Calculated properties

Task: estimate the r²SCAN result for an O atom (bonded to 1 Ga and 2 Zn; 3.31 Å from the defect) at an O vacancy holding one H (charge +1; as H on metal; the missing O was bonded to 2 In, 1 Ga and 1 Zn; nearest metals In at 2.0 Å, In at 2.1 Å, Ga at 2.7 Å, Zn at 2.9 Å and Zn at 3.0 Å) in amorphous In-Ga-Zn oxide (In:Ga:Zn = 3:2:1) (remark: such values missed their lab check; a learned potential made the glass).
Answer: C_Q (e²qQ/h) of ¹⁷O 5.11 MHz and asymmetry η_Q of the quadrupole coupling tensor 0.49

Task: estimate the r2SCAN molecular dynamics result for one impact of a neutral 50 eV Xe atom on Si(100)-(2×1):Cl with one Cl per dimer Si atom (perpendicular incidence, target point 0.1 Å from the highest Si, line 0.75 Å from Cl lying 1.9 Å above the top and 0.10 Å from Si lying at the top, substrate at 0 K, depth zero at the host's highest atom and negative above it) (remark: one trajectory, not a mean).
Answer: depth coordinate of the projectile at time 1.3 fs -5.88 angstrom, depth coordinate of the projectile at time 8.9 fs -5.23 angstrom, depth coordinate of the projectile at time 16.5 fs -4.58 angstrom, depth coordinate of the projectile at time 24.2 fs -3.93 angstrom, depth coordinate of the projectile at time 32.7 fs -3.29 angstrom and depth coordinate of the projectile at time 43.6 fs -2.63 angstrom

Task: estimate the HSE06 ΔSCF on r2SCAN geometries result for an O atom (neighbours Ga at 1.86 Å (which has 4 O), Zn at 1.98 Å (4 O), Zn at 2.06 Å (4 O), In at 2.25 Å (6 O)) in amorphous multicomponent oxide with In, Ga and Zn cations in a mole ratio of 2:1:3 (pristine structure from quench run 6) (remark: not checked against measurements; a learned potential made the glass).
Answer: O 1s BE shift vs. mean O BE of the defect-free film 0.59 eV

Q: What does LAK on r2SCAN geometries give for Fd-3m diamond doped to a level of 5.5×10²¹/cm³ by replacing 3.12% of its C with As (periodically repeated neutral dopants, lattice constants fixed at the undoped r2SCAN values, no SOC) (remark: not checked against measurements)?
A: The E_F − E_C (rigid-band approximation, undoped host at the same electron concentration) is 0.633 eV and the N(E_F) of the undoped host with rigid bands filled to the same electron concentration is 1.5e+22 per eV per cm³.

Task: estimate the r²SCAN result for Ge on Y's site next to Si on Y's site in cubic Y2O3 in Ia-3 (charge 0, on the Y site with 6 O at 2.25 to 2.33 Å and the Y site with 6 O at 2.28 Å, atom: Ge with 3 O at 1.89 to 2.04 Å, part of the defect).
Answer: ground-state partial charge on germanium from Bader analysis 1.27 e

Task: estimate the HSE result for Co_Hf in zircon-type hafnium orthosilicate (charge +1, spin 3, about C1 symmetry, nucleus: Co with 5 O at 1.93 to 2.13 Å, part of the defect and with the most spin) (remark: transition-metal guests' couplings missed their lab check; a lower, rearranged state exists; the ground state is unsure; the orbital term is left out, and may be large).
Answer: ⁵⁹Co principal A value of smallest magnitude -57.8 MHz, principal component of A(⁵⁹Co) with intermediate magnitude -132 MHz, largest-magnitude ⁵⁹Co principal HFCC A_ii -161 MHz and core-polarisation part of A_iso(⁵⁹Co) -141 MHz

Task: estimate the HSE result for a nearest-neighbor F_O–Vac_O pair in zirconium orthosilicate (ZrSiO4) in I41/amd (charge 0, spin 1/2, about Cs symmetry, nucleus: F with 2 Zr at 2.09 to 2.28 Å and 1 Si at 2.33 Å, part of the defect, 2.33 Å from the atom with the most spin) (remark: this charge is never the stable one; in a test radical the isotropic part was over 25% off the all-electron value).
Answer: Fermi contact hyperfine constant for ¹⁹F 393 MHz and ¹⁹F dipolar hyperfine coupling T (A∥ = A_iso + 2T) 46.3 MHz

Task: estimate the r²SCAN result for the recoil ejection of WH from the surface of (110) surface of tungsten, initially bare, with 3.5 hydrogen atoms added per square nanometer (kick along the outward normal to the group WH as a whole with ligands that it shared with its neighbours, which has 10 W-W and 2 H-W bonds to the surface and whose W lies 1.06 Å below the highest atom, 0.85 nm² cell at 0 K).
Answer: mean d_W-W to the surface prior to the kick 2.89 angstrom, ⟨d(H-W)⟩ to the surface before the kick 1.97 angstrom, W-H bond distance internal to the group, pre-kick 2.04 angstrom, sum of Bader charges over the group's atoms prior to recoil -0.38 e, pre-kick Bader charge of the kicked W 0.07 e and average Bader charge on the bonded W neighbours prior to recoil 0.05 e

Q: What does RPBE//r2SCAN+rVV10 give for the etch step *TaO + *Cl → TaOCl(g) (the Ta is an adatom, and takes Cl from the terrace) on Cl-covered Ta(110) (0.8 Cl atoms per nm² on the terrace) (surface area of 1.23 nm² per cell) (remark: not checked against measurements; its electronic state is in doubt; the open-shell product is less sure)?
A: The reaction energy with the separated products as the final state is 4.47 eV and the desorption energy of the gaseous reaction product is 4.50 eV.

Task: estimate the HSE result for a nearest-neighbor Hf_Ga–Zn_Ga pair in beta-gallia (charge +1, spin 1/2, on the Ga site with 4 O at a mean 1.84 Å and the Ga site with 6 O at a mean 2.00 Å, about C1 symmetry, nucleus: Ga with 4 O at 1.83 to 1.88 Å, 3.26 Å from the atom with the most spin).
Answer: nuclear quadrupole coupling constant (NQCC) of gallium-69 20.6 MHz, asymmetry of the EFG tensor 0.78, integrated spin magnetization in the atom's Voronoi volume -0.003 electrons, l = 0 projected spin population in the atom's PAW sphere -0.002 electrons, p-orbital spin population in the atom's PAW sphere -0.003 electrons and d-orbital spin population in the atom's PAW sphere 0.001 electrons

Q: What does GGA-PBEsol give for the band of the bend of OH bonded to Si (mixed with the antisymmetric Si-O stretch of OH bonded to Si; the 3rd highest in wavenumber of 3 such; one mode per cell) at the reacting site before the step O-H* + (O)2Hf(NEtMe)2* → (O)3Hf(NEtMe)* + HNEtMe (earlier: Hf(NEtMe)4 binds at O-H and loses NEtMe as HNEtMe, then the grafted group loses NEtMe as HNEtMe to another O-H) on amorphous SiO2 slab bearing 4.1 OH per square nanometer of surface (in-plane cell area of 1.5 nm²) (remark: such values missed their lab check in r2SCAN+rVV10; one small patch, and a learned potential made the glass)?
A: The band position (harmonic approximation) is 896 cm-1.

Q: What does HSE give for the Si_Ga defect near the Al2O3-on-Al0.25Ga0.75N(0001) interface (depth 3.4 Å in the Al0.25Ga0.75N, Ga-polar (0001) face against Al2O3, interface 1) (remark: one site in one model; shallow levels aren't counted)?
A: The charge state with the lowest formation energy at every Fermi level in the Al0.25Ga0.75N gap is 1 e.

Q: What does transition-state theory with Eckart tunneling on ωB97M-V//ωB97X-D3(BJ) give for the gas-phase ligand exchange Ru(Me-amd)2(CO)2 + BCl3 → Ru(Me-amd)Cl(CO)2 + BCl2N(C(CH3)(NCH3))(CH3) (Me-amd: N,N'-dimethylacetamidinate) (remark: not checked against measurements; overstated, as the saddle lies below the reactants)?
A: The log10 of the high-pressure-limit rate constant (cm³ molecule⁻¹ s⁻¹) at 100 °C is -11.9, the log10 of the high-pressure-limit rate constant (cm³ molecule⁻¹ s⁻¹) at 200 °C is -12.8, the log10 of the high-pressure-limit rate constant (cm³ molecule⁻¹ s⁻¹) at 300 °C is -13.3 and the log10 of the high-pressure-limit rate constant (cm³ molecule⁻¹ s⁻¹) at 400 °C is -13.6.

Q: What does HSE give for Si on N's site next to Ti on Si's site in beta-Si3N4 in P63/m (charge 0, spin 1/2, on the N site with 3 Si at a mean 1.73 Å, about Cs symmetry, nucleus: Si with 4 N at 1.71 to 1.75 Å, 3.62 Å from the atom with the most spin, mean of 2 alike) (remark: the isotropic part lacks core polarization)?
A: The isotropic part of the ²⁹Si hyperfine tensor is -4.92 MHz and the b(²⁹Si) (A∥ = a + 2b) is -0.50 MHz.

Task: estimate the HISS result for Vac_Ti in rutile titania (spin state with total moment 1 μB for defect charge -3 and 0 μB for defect charge -4) (remark: one charge is never the lowest (negative U); depends on the cell's size; the host itself traps this carrier about as well; this method missed its lab check).
Answer: (3-/4-) charge transition level above the VBM 0.90 eV and (3-/4-) charge transition level below the CBM 3.26 eV

Q: What does HSE give for a Ge dangling bond (backed by three Ge) near the interface of GeO2 on Ge(001) (1.5 Å into the Ge from interface 2, total charge 0, reaction: Ge• + HF → Ge-F + H) (remark: one path at one site in one model; the released atom ends up bonded, not free; not checked against measurements)?
A: The E_a (forward) is 1.63 eV, the energy of the transition state relative to the final state is 0.47 eV and the reaction energy (negative = exothermic) is 1.16 eV.

Q: What does GGA-PBEsol give for Al diffusion along the coincidence-site-lattice interface between Ru(0001) and Ti-terminated TiN(111) (surface cell ratio 16:13, misorientation 13.9°, ε1 = 0.3% and ε2 = 0.3% in TiN) (remark: the same calculation in r2SCAN missed its lab check; an idealized interface)?
A: The E_m(Al_Ru–V_Ru) along [2-1-10] is 2.19 eV and the E_m(Al_Ru–V_Ru) along [01-10] is 2.19 eV.

Q: What does binary-encounter-Bethe (BEB) theory on Hartree-Fock orbitals with an ωB97M-V threshold give for gaseous BMe(NMe2) (name: (dimethylamido)(methyl)boron) (remark: this method missed its lab check)?
A: The maximum total electron ionization cross section σ_max is 12.7 Å².

Task: estimate the PBEsol on HSE06 geometries result for a nearest-neighbor Sc_Si–Sc_Si pair in 4H-carborundum (4H, q = -1, S = 1/2, Si(k)–Si(k) sites, approx. C1 symmetry).
Answer: integrated spin density summed over all C sites 0.83 electrons, integrated spin density summed over all Sc sites 0.12 electrons and integrated spin density summed over all Si sites 0.05 electrons

Task: estimate the r²SCAN result for interstitial H (charge +1) in a-InGaZnO4 model prepared by cooling at 3 K/ps (remark: not checked against measurements; a learned potential made the glass; with the core hole its sign may differ; some sites include a lasting rearrangement of the glass).
Answer: site-to-site 1σ variation in the initial-state O 1s CLS for 33 sites, each an average over O within 4 Å of the defect other than hydroxyl O, relative to the same atoms without the defect 0.07 eV

Q: What does r²SCAN give for a nearest-neighbor Cu_Ga–H_i pair in zinc-blende gallium(III) arsenide (charge -1, atom: As with 1 H at 1.54 Å and 3 Ga at 2.45 Å, 1.5 Å from the defect)?
A: The ground-state partial charge on arsenic from Bader analysis is -0.28 e and the defect-induced change in the Bader charge on arsenic is 0.39 e.

Task: estimate the r2SCAN+rVV10 result for a Pca2_1 Hf0.5Zr0.5O2 (111) slab in vacuum (5 cation layers) (polar axis c, Hf and Zr in alternating planes, 1 O²⁻ added on the positive face and 1 O²⁻ removed from the negative face per 45 Å² cell) (remark: not checked against measurements).
Answer: vacuum level on the side the polarization points toward minus that on the opposite side 0.28 eV and ionisation potential shift relative to the clean slab (measured from the bulk valence band maximum, averaged over the two faces) -1.14 eV

Task: estimate the r2SCAN+rVV10 result for initially bare Ir(100), after adsorbing 6.8 F per nm² (1.18 nm² cell) (remark: from a provisional projection).
Answer: initial-state average ICOHP of the back bonds to Ir left unbroken, for surface Ir that gains 1 added F neighbours -1.62 eV and average back-bond ICOHP to Ir after surface modification (unbroken bonds, surface Ir with 1 added F) -1.53 eV

Q: What does optB88-vdW//rev-vdW-DF2 give for the dissociation of Ni(cyclo[CCHCHCHCH])(NO)* into Ni(NO)* and cyclo[CCHCHCHCH]* on the Al-terminated NiAl(100) surface (remark: this method puts whole depositions too far uphill; an adsorbate's ring lies on the surface, and has nearly left its metal)?
A: The reaction energy for separately adsorbed reactants and products is 0.26 eV.